First-principles data

ScSb₃Se₄Te₂ (space group Cm), neutral Sb interstitial (Sbᵢ), pure-element reservoirs, 30-atom supercell; r²SCAN (remark: doubtful: it includes the strain energy of another functional's geometry); formation enthalpy: 3.3 eV
Pt₃TeS₃Se₂ (space group Cm), neutral antisite Se on the S sublattice (Se_S) (site 2 of 3), pure-element reservoirs, 27-atom supercell; r2SCAN+rVV10 (remark: doubtful: it includes the strain energy of another functional's geometry); formation enthalpy: 0.1 eV
GaAl2As2P (space group P3m1), neutral P-on-Ga antisite, 24-atom cell, from the pure elements; r²SCAN; formation enthalpy: 2.8 eV
intermetallic NiCu₂Al₄ (space group R3m), neutral antisite Ni on the Al sublattice (Ni_Al) (site 3 of 4), pure-element reservoirs, 28-atom supercell; PBE; formation enthalpy: -0.8 eV
Si7CGe6 (space group R3m), neutral Si vacancy (site 3 of 7), 42-atom cell, from the pure elements; WC (remark: doubtful: it includes the strain energy of another functional's geometry); formation enthalpy: 0.6 eV
zirconium titanium nitride (ZrTi₂N₃) (space group I4/mmm), neutral antisite Ti on the Zr sublattice (Ti_Zr), pure-element reservoirs, 30-atom supercell; PBE; formation enthalpy: -0.1 eV
magnesium silicide (space group Fm-3m), neutral Li interstitial (Liᵢ), Si-rich limit, 24-atom supercell; PBE; formation enthalpy: 0.0 eV
ordered Ga₀.₆Al₀.₄P (space group Cm), neutral missing P atom (V_P) (site 2 of 5), pure-element reservoirs, 30-atom supercell; PBE (remark: doubtful: it includes the strain energy of another functional's geometry); formation enthalpy: 3.8 eV
θ-tantalum nitride, neutral N interstitial (Nᵢ), N-rich limit, 36-atom supercell; PET-OMAD-S (machine-learned potential); formation enthalpy: 3.9 eV
hafnium titanium carbide (HfTi₂C₃) (space group P-3m1), neutral missing Ti atom (V_Ti), pure-element reservoirs, 24-atom supercell; r²SCAN; formation enthalpy: 9.6 eV
Na₃SbO₃ (space group I-43m), neutral missing Na atom (V_Na), pure-element reservoirs, 28-atom supercell; PBEsol; formation enthalpy: 3.2 eV
BAlAs2 (space group P-4m2), neutral Al-on-B antisite, 32-atom cell, from the pure elements; MACE-MPA-0 (machine-learned potential); formation enthalpy: -1.3 eV
α-MoSi2 (space group I4/mmm), neutral Mo vacancy, 27-atom cell, Mo-rich; PBEsol; formation enthalpy: 4.0 eV
potassium zinc arsenide (KZnAs) (space group P6₃/mmc), neutral missing As atom (V_As), pure-element reservoirs, 24-atom supercell; PET-OMat-S (machine-learned potential); formation enthalpy: 2.8 eV
Hf₂Sn₂S₇Se (space group Cm), neutral antisite Sn on the Hf sublattice (Sn_Hf), pure-element reservoirs, 24-atom supercell; PBEsol; formation enthalpy: 3.2 eV
ordered Sc₀.₈Al₀.₂N (space group R-3m), neutral antisite Al on the Sc sublattice (Al_Sc) (site 1 of 2), pure-element reservoirs, 40-atom supercell; PET-OMat-S (machine-learned potential); formation enthalpy: 2.0 eV
ordered Hg₀.₅Zn₀.₅S (space group Cm), neutral missing Zn atom (V_Zn), +0.5% biaxial strain in the (10-10) plane of the ordered structure, 32-atom supercell, referenced to the pure elements; PBE (remark: doubtful: it includes the strain energy of another functional's geometry); formation enthalpy: 3.2 eV
NbWSSe₃ (space group P3m1), neutral missing Nb atom (V_Nb), pure-element reservoirs, 24-atom supercell; LDA (remark: doubtful: it includes the strain energy of another functional's geometry); formation enthalpy: 5.0 eV
cubic perovskite barium zirconate, neutral missing Zr atom (V_Zr), pure-element reservoirs, 35-atom supercell; PBEsol; formation enthalpy: 17.0 eV
intermetallic MoAl₂ (space group P4/mmm), neutral missing Mo atom (V_Mo), Al-rich limit, 36-atom supercell; r²SCAN; formation enthalpy: 2.0 eV
WMoSe2Te2 (space group P3m1), neutral W vacancy, 24-atom cell, from the pure elements; rev-vdW-DF2; formation enthalpy: 3.0 eV
potassium sodium titanium oxide (KNaTiO₃) (space group C2/c), neutral missing K atom (V_K), pure-element reservoirs, 36-atom supercell; SevenNet-l3i5 (machine-learned potential); formation enthalpy: 3.0 eV
BaSrTi2O6 (space group P4/mmm), neutral O vacancy (site 1 of 3), 30-atom cell, from the pure elements; PBE; formation enthalpy: 5.0 eV
K3Cl2Br (space group P-6m2), neutral K vacancy (next to 3 Br and 3 Cl), 24-atom cell, from the pure elements; MACE-MPA-0 (machine-learned potential); formation enthalpy: 4.0 eV
Hf3TiSe8 (space group P2/m), neutral Hf interstitial, 24-atom cell, from the pure elements; PBE+D3(BJ) (remark: doubtful); formation enthalpy: -1.8 eV
Cd2AsP3 (space group C2), neutral As vacancy, 24-atom cell, from the pure elements; PBE (remark: doubtful: it includes the strain energy of another functional's geometry); formation enthalpy: 1.6 eV
Hf3ZrO8 (space group I-42m), neutral Hf vacancy (site 2 of 2), 24-atom cell, from the pure elements; AM05 (remark: doubtful: it includes the strain energy of another functional's geometry); formation enthalpy: 17.0 eV
intermetallic TaW₂ (space group Fmmm), neutral antisite W on the Ta sublattice (W_Ta), in-plane biaxial strain of -1.2%, (001) orientation (pseudocubic {110}), 36-atom simulation cell, Ta-rich growth conditions; SevenNet-l3i5 (machine-learned potential); formation enthalpy: 0.1 eV
AgHgAsS3 (space group Cc), neutral Hg vacancy, 36-atom cell, from the pure elements; PBE (remark: doubtful: it includes the strain energy of another functional's geometry); formation enthalpy: 2.1 eV
indium phosphide, neutral missing P atom (V_P), In-rich limit, 32-atom supercell; PET-OMat-S+D3(BJ) (machine-learned potential); formation enthalpy: 1.8 eV
ordered Cd₀.₅Zn₀.₅S (space group P-4m2), neutral antisite Cd on the Zn sublattice (Cd_Zn), pure-element reservoirs, 32-atom supercell; PBE; formation enthalpy: 0.3 eV
CoNi3Si4 (space group Pm), neutral Co-on-Si antisite (site 1 of 4), 32-atom cell, from the pure elements; PBEsol; formation enthalpy: 2.6 eV